Task: estimate the PBEsol ΔSCF on r2SCAN+rVV10 geometries result for an F atom (bonded to C; one of 3 alike) of intact adsorbed CF3COOH on (-111)-oriented monoclinic ZrO2 after surface hydroxylation (4.5 × 10¹⁴ OH/cm² in bridging sites) (at a coverage of 0.75/nm²) (remark: its lab check passed, but had no case like this; at best metastable, as a reacted form is lower; a bond of the surface opens).
Answer: F 1s BE (vs. E_vac of the adsorbate-free surface, one-point calibration to experiment) 692.61 eV

Q: What does PBEsol ΔSCF on r2SCAN+rVV10 geometries give for a surface F atom (bonded to Hf; 0.5 Å below the adsorbate-free surface's top heavy atom) beside intact adsorbed SiH2(NHtBu)2 on fluorinated (-111) face of monoclinic-phase HfO2 carrying 18.3 fluorine atoms per square nanometer (at a coverage of 0.76/nm²) (remark: its lab check passed, but had no case like this; the surface is metastable, as it has a lower form; a bond of the surface opens)?
A: The F 1s BE (vs. E_vac of the adsorbate-free surface, one-point calibration to experiment) is 691.06 eV.

Task: estimate the PBEsol ΔSCF on r2SCAN+rVV10 geometries result for an F atom (in a molecule with no bond to the surface; bonded to Cl; accepting an H bond from O; one of 2 alike) of intact adsorbed ClF3 on α-cristobalite SiO2(101) with 2.4 OSiMe3 and 2.4 OH per nm² (coverage 0.61 per nm²) (remark: its lab check passed, but had no case like this; one of several forms of this termination; at best metastable, as a reacted form is lower).
Answer: F 1s BE (vs. E_vac of the adsorbate-free surface, one-point calibration to experiment) 690.21 eV

Q: What does RPBE ΔSCF on r2SCAN+rVV10 geometries give for an F atom (bonded to Al of the surface; one of 3 alike) of reacted SF6 (split into F3S (with no bond to the surface) and 3 × F (on Al)) on bare Al(111) (coverage 0.91 per nm²) (remark: its lab check passed, but had no case like this; other products may be lower)?
A: The binding energy of the F 1s photoemission line (zero at the Fermi level, calibrated using one measured line) is 683.84 eV.